orthorhombic-I hafnium oxide, (111) facet by r2SCAN => γ_surf 1.6 J m⁻²
LaNi3Ge3 [C2/m], (11-4) surface, no spin by r2SCAN => γ_surf 1.1 J m⁻²
rhombohedral Zr₃Ir₄ [R3̄], (415̄0) facet by r2SCAN => γ_surf 2.0 J m⁻²
hexagonal LiSr₄SbS₃ [P6₃/mmc], (213̄0) facet by r2SCAN+rVV10 => γ_surf 0.8 J m⁻²
triclinic PdCu₄₇Ge₆ [P1], (001) facet by r2SCAN => γ_surf 1.3 J m⁻²
Mn3H13P7O17 [P1], (001) surface by r2SCAN+U+rVV10 => γ_surf 0.1 J m⁻²
tetragonal La₄BiAs₃ [I4/mmm], (001) facet by r2SCAN+rVV10 => γ_surf 0.7 J m⁻²
monoclinic TlBa₂F₅ [Cm], (010) facet by r2SCAN+rVV10 => γ_surf 0.4 J m⁻²
cubic ScTaC [F4̄3m], (211) facet by r2SCAN => γ_surf 2.3 J m⁻²
GaZr4N4 [Cmcm], (010) surface by r2SCAN => γ_surf 0.8 J m⁻²
Rh3In5GaTe [Fmm2], (311) surface by r2SCAN => γ_surf 0.9 J m⁻²
orthorhombic ordered In₀.₅Al₀.₅Se [Pnma], (001) facet by r2SCAN+rVV10 => γ_surf 0.2 J m⁻²
rhombohedral Ti₃CdTlB₄ [R3m], (0001) facet by r2SCAN => γ_surf 0.7 J m⁻²
cubic Mg₃CTe [Pm3̄m], (100) facet by r2SCAN+rVV10 => γ_surf 0.9 J m⁻²
monoclinic ordered Ge₀.₇₅Si₀.₂₅O₂ [C2/m], (100) facet by r2SCAN => γ_surf 1.2 J m⁻²
hexagonal Mg₂PtGa [P6₃/mmc], (101̄0) facet by r2SCAN => γ_surf 1.2 J m⁻²
perovskite mercury titanate [R3̄c], (011̄5) facet by r2SCAN => γ_surf 0.7 J m⁻²
KAgMgSnO4 [P21/c], (011) surface by r2SCAN+rVV10 => γ_surf 1.1 J m⁻²
Ti8P9 [C2/m], (101) surface by r2SCAN => γ_surf 1.2 J m⁻²
Pd5ZnAl5 [P3m1], (01-13) surface by r2SCAN => γ_surf 1.3 J m⁻²
Ba3SrAg8Si4S16 [P222], (100) surface by r2SCAN+rVV10 => γ_surf 0.5 J m⁻²
Nb3Te4 [P63/m], (12-30) surface by r2SCAN => γ_surf 0.6 J m⁻²
cubic Y₂Pd₆B [Fm3̄m], (111) facet by r2SCAN => γ_surf 1.2 J m⁻²
monoclinic Mn₂Fe₇Si₃ [P2₁/m], (201̄) facet by r2SCAN => γ_surf 2.0 J m⁻²
rhombohedral Ba₃Ta₂O₈ [R3̄m], (011̄5) facet by r2SCAN => γ_surf 0.6 J m⁻²
orthorhombic HfTa₂Fe₂CuInSb₂ [Imm2], (100) facet, spin-unpolarized by r2SCAN => γ_surf 2.0 J m⁻²
monoclinic Cs₂SnSe₃ [C2/m], (111̄) facet by r2SCAN => γ_surf 0.1 J m⁻²
orthorhombic MgSe₂ [Pnnm], (201) facet by r2SCAN => γ_surf 0.5 J m⁻²
Pt11Ge6 [Amm2], (111) surface by PBEsol => γ_surf 1.3 J m⁻²
HfZn [Cmcm], (010) surface by PBEsol => γ_surf 1.7 J m⁻²
monoclinic lithium stannate [C2/m], (001) facet by r2SCAN (remark: may be polar) => γ_surf 2.8 J m⁻²
KNbTe2 [P-6m2], (11-20) surface by r2SCAN+rVV10 => γ_surf 0.5 J m⁻²